Computed values

A sheet of Bi2SbAs3Se2Te7 was studied in PBE (remark: doubtful), where its ionization potential equals 5.11 eV.
The (11-20) facet of wurtzite AlN (9.3 Å film) was studied in PBEsol, where its ionization potential equals 5.91 eV. Measurements on AlN (P63mc) find an ionisation energy of 9.5 eV (air-exposed epitaxial film, unchanged after sputter and anneal, synchrotron ARUPS).
The (10-10) surface of CaLiAs [P-62m] (12.4 Å film) was studied in PBE, where its surface energy equals 0.90 J/m².
Within HSE06, the (010) facet of SnSi2Ge3 [Imm2] (18.2 Å film, hydrogen-capped) is found to have a calculated band gap of 1.07 eV.
Within PBE, Si-site Ga in CaAl2Si2 [P-3m1] (25% Ga) is found to have a density of states within about 0.4 eV of the Fermi level of 0.206 states/eV per atom.
La-site Ba in La2O3 [C2/m] (under -4.5% of biaxial strain in the (11-20) plane, 25% Ba) was studied in PBEsol, where its net spin moment of the cell equals 1 μB and its largest spin moment on one atom equals 0.265 μB.
Within PBEsol, Mg7Ge7C2N12 [R-3] (far pair) is found to have a net spin moment of the cell of 2 μB, a largest spin moment on one atom of 0.258 μB and an interaction energy of the pair (negative for attraction) of -0.175 eV.
The (001) facet of TiRuSi [Pnma] (14.5 Å film) was studied in PET-OMAD-S (machine-learned potential), where its surface energy equals 2.40 J/m².
A 2D form of TaTe2 [P6_3/mmc] (1 layer) was studied in PBE+D3(BJ), where its cleavage energy equals 0.69 J/m².
BaSr2Nb3O9 [P-3m1] was studied in r2SCAN (remark: doubtful: it includes the strain energy of another functional's geometry), where its energy of mixing from SrNbO3 and BaNbO3 in the Pm-3m structure equals 2.499 meV/atom.
Within PBEsol, the (100) facet of Na2CdSnTe4 [I-42m] (8.2 Å film) is found to have an electron affinity of 4.49 eV.
Within TPSS, the (100) surface of BiSi2TaO8 [I-4m2] (10.3 Å film) is found to have an electron affinity of 4.18 eV.
The (100) facet of ordered ReNi2Ga0.5Al0.5 [C2/m] (7.1 Å film) was studied in PBEsol, where its density of states within about 0.2 eV of the Fermi level equals 1.337 states/eV per atom.
Within WC, the (100) facet of SrPd2As2 [P4/nmm] (4.5 Å film) is found to have a density of states within about 0.2 eV of the Fermi level of 0.740 states/eV per atom.
Within PBE, PdPtSTe [Pmm2] (remark: doubtful: it includes the strain energy of another functional's geometry) is found to have an energy of formation of -0.26 eV per atom.
Ga-site Pb (next to 1 As and 3 P) in Ga2AlP2As [P3m1] (1 in 8) was studied in PBE+D3(BJ) (remark: doubtful: the moment doesn't fit the electron count, so bands are partly filled on this k-mesh), where its net spin moment of the cell equals 0.523 μB and its largest spin moment on one atom equals 0.057 μB.
The (010) surface of InAl2As3 [Imm2] (12.4 Å film) was studied in SCAN, where its electron affinity equals 4.23 eV.
In-site Pb in In2AlP2Sb [I-4m2] (1 in 10) was studied in r2SCAN+rVV10 (remark: doubtful: it includes the strain energy of another functional's geometry), where its substitution energy equals 1.43 eV.
Within r2SCAN, TiTaAl2 [C2/m] is found to have a lattice constant a of 11.91 Å, a lattice constant b of 3.996 Å and a lattice constant c of 9.103 Å.
Within WC, the (110) surface of YScN2 [P4/mmm] (7.1 Å film) is found to have an ionization potential of 2.97 eV.
Within SCAN, the (010) facet of CsI3 [Pnma] (6.8 Å film) is found to have an electron affinity of 3.75 eV.
A film with its surfaces parallel to the (110) planes of ordered Cd0.5Zn0.5Te (about 9 Å thick, with Se for the outermost Te) was studied in PBE+D3(BJ), where its electron affinity equals 4.16 eV.
A 2D form of AgNO2 [Imm2] (3 layers) was studied in optB88-vdW, where its electron affinity equals 5.69 eV.
Within PBE, the (11-20) facet of AlBN2 [P3m1] (10.0 Å film) is found to have a calculated band gap of 2.62 eV.